First-principles data

DFT-r2SCAN predicts that nitrogen at an interstitial site complexed with oxygen at an interstitial site in 4H-SiC (4H polytype, charge -1, Cs symmetry, local vibrational mode: the 4th highest of 5, mostly of atoms other than the defect's N and O) (remark: may lie within the host's longitudinal optical band) has an isotope shift of the harmonic wavenumber (¹³C in place of ¹²C at a C 1.42 Å from the defect's N) of -29.1 cm-1. DFT-r2SCAN predicts that hydrogen at an interstitial site in α-quartz SiO2 (charge +1, C1 symmetry, local vibrational mode: the 2nd highest of 2, a bend or wag of H across its bond to O) (remark: may depend on the cell's size and k-points) has an isotope shift of the harmonic wavenumber (¹⁸O in place of ¹⁶O at an O 1.00 Å from the defect's H) of -6.2 cm-1. DFT-r2SCAN gives carbon substituting for nitrogen complexed with carbon substituting for silicon in β-Si3N4 (charge -3, C1 symmetry, local vibrational mode: the 2nd highest of 2 found about its light atoms, in a phonon gap) (remark: its lab check passed, but had no case like this; further local modes may be missing; may lie within the host's longitudinal optical band) an isotope shift of the harmonic wavenumber (¹³C in place of ¹²C at both of the defect's C) of -11.4 cm-1. DFT-r2SCAN gives silicon substituting for hafnium complexed with tin substituting for hafnium in baddeleyite-type HfO2 (charge +1, C1 symmetry, local vibrational mode: the 3rd highest of 3, mainly a stretch of O-Si) (remark: its lab check passed, but had no case like this; may lie within the host's longitudinal optical band) an isotope shift of the harmonic wavenumber (³⁰Si in place of ²⁸Si at the defect's Si) of -6.4 cm-1 and an isotope shift of the harmonic wavenumber (¹⁸O in place of ¹⁶O at an O 1.66 Å from the defect's Si) of -28.6 cm-1. DFT-r2SCAN gives hydrogen at an interstitial site complexed with an oxygen self-interstitial in ordered Hf0.5Zr0.5O2 [Pc, #7] (polar orthorhombic phase, Hf and Zr in alternate (001) planes, charge +1, at a 3-fold site of O, C1 symmetry, local vibrational mode: the 2nd highest of 4, mainly a stretch of O-O) (remark: its lab check passed, but had no case like this) an isotope shift of the harmonic wavenumber (¹⁸O in place of ¹⁶O at the defect's O) of -24.8 cm-1 and an isotope shift of the harmonic wavenumber (¹⁸O in place of ¹⁶O at an O 1.45 Å from the defect's O) of -29.5 cm-1. DFT-r2SCAN predicts that fluorine substituting for oxygen complexed with nitrogen substituting for oxygen in wurtzite ZnO [P63mc, #186] (charge 0, Cs symmetry, local vibrational mode: the highest of 4, mainly a stretch of Zn-N) (remark: its lab check passed, but had no case like this) has an isotope shift of the harmonic wavenumber (¹⁵N in place of ¹⁴N at the defect's N) of -20.1 cm-1. DFT-r2SCAN predicts that selenium at a substitutional site complexed with oxygen at an interstitial site in Si-I (charge +2, Cs symmetry, local vibrational mode: the highest of 2, an asymmetric Si-O-Si stretch) has an isotope shift of the harmonic wavenumber (¹⁸O in place of ¹⁶O at the defect's O) of -50.6 cm-1 and an isotope shift of the harmonic wavenumber (³⁰Si in place of ²⁸Si at a Si 1.59 Å from the defect's O) of -5.2 cm-1. DFT-r2SCAN gives carbon substituting for oxygen complexed with hydrogen at an interstitial site in cubic In2O3 (charge +1, C1 symmetry, local vibrational mode: the 5th highest of 6, mainly a stretch of In-C) (remark: its lab check passed, but had no case like this) an isotope shift of the harmonic wavenumber (¹³C in place of ¹²C at the defect's C) of -24.3 cm-1. DFT-r2SCAN gives hydrogen at an interstitial site in zincblende GaAs (charge -1, C3v symmetry, local vibrational mode: the highest of 2, mainly a stretch of Ga-H) an isotope shift of the harmonic wavenumber (D in place of the defect's H) of -437.8 cm-1 and a harmonic H/D wavenumber ratio (D in place of the defect's H) of 1.407. DFT-r2SCAN gives carbon substituting for aluminum complexed with calcium substituting for aluminum in alpha-Al2O3 (charge -2, C1 symmetry, local vibrational mode: the highest of 2, mainly a stretch of O-C) (remark: its lab check passed, but had no case like this) an isotope shift of the harmonic wavenumber (¹³C in place of ¹²C at the defect's C) of -29.4 cm-1 and an isotope shift of the harmonic wavenumber (¹⁸O in place of ¹⁶O at an O 1.31 Å from the defect's C) of -25.3 cm-1. DFT-r2SCAN gives hydrogen at an interstitial site complexed with an oxygen self-interstitial in monoclinic ZrO2 [P21/c, #14] (charge +1, at a 3-fold site of O, C1 symmetry, local vibrational mode: the highest of 3, mainly a stretch of O-H) an isotope shift of the harmonic wavenumber (D in place of the defect's H) of -970.6 cm-1, a harmonic H/D wavenumber ratio (D in place of the defect's H) of 1.375 and an isotope shift of the harmonic wavenumber (¹⁸O in place of ¹⁶O at an O 0.97 Å from the defect's H) of -11.1 cm-1. DFT-r2SCAN gives oxygen at an interstitial site in diamond-cubic Ge [Fd-3m, #227] (at the measured lattice, charge 0, C1 but nearly C2 symmetry, local vibrational mode: the highest of 2, an asymmetric Ge-O-Ge stretch) an isotope shift of the harmonic wavenumber (¹⁸O in place of ¹⁶O at the defect's O) of -44.4 cm-1.